Simulation summary

| Formula | Space group | System | Theory | Remark | Net moment [μB/atom] |
|---|---|---|---|---|---|
| tetragonal CrNi₂Ga | P4/mmm, tetragonal | - | LDA | - | 0.84 |
| PuCo2Si2 | Fmmm | +2.25% uniaxial strain along [100], other dimensions held | PBEsol | - | 0.00 |
| Ca2V2S3O3 | Fmm2 | - | GAM | not the ground state | 0.20 |
| orthorhombic manganese tetraboride | Pnnm, orthorhombic | +1% biaxial strain in the (100) plane | r2SCAN | - | 0.14 |
| trigonal Ru₂Pt | P3̄m1, trigonal | at 20 GPa | LDA | - | 0.30 |
| orthorhombic CrTi₂HfN₄ | Cmmm, orthorhombic | - | PBEsol | - | 0.12 |
| orthorhombic MnFe₃Co₃ | Fmm2, orthorhombic | - | MS-B86bl | - | 2.36 |
| trigonal Cs₂LiVI₆ | P3̄m1, trigonal | +3% uniaxial strain along [0001] | HSE06 | - | 0.20 |
| orthorhombic chromium(III) oxide | Immm, orthorhombic | spins up-up-down | r2SCAN | - | 0.40 |
| trigonal TiWAl₁₀ | P312, trigonal | +0.5% biaxial strain in the (0001) plane | PBEsol | doubtful | 0.04 |
| monoclinic MnAu₆Ag₂ | C2/m, monoclinic | -2.4% biaxial strain in the (100) plane | MGGAC | - | 0.50 |
| FeAl | Pm-3m | +2% uniaxial strain along [110], other dimensions held | r2SCAN+SOC | doubtful: the run may have ended in a false, metastable or unconverged electronic or spin state | 0.85 |
| tetragonal CuFe₂CoNi | P4mm, tetragonal | - | r2SCAN | - | 1.57 |
| rhombohedral BiY₂FeO₆ | R3, rhombohedral | - | PBEsol | not the ground state | 0.50 |
| ReF6 | R-3 | at 2 GPa | HSE06+D3(BJ) | - | 0.14 |
| hexagonal neptunium tribromide | P6₃/m, hexagonal | - | LDA+U | - | 1.00 |